With LAK on r2SCAN geometries, we obtain for an O atom (bonded to 1 In, 2 Ga and 1 Zn at 1.97 to 2.20 Å) in amorphous InGaZnO4 (defect-free, quenched sample 3) (remark: such values missed their lab check; a learned potential made the glass) a nuclear quadrupole coupling constant C_Q of ¹⁷O of 1.80 MHz.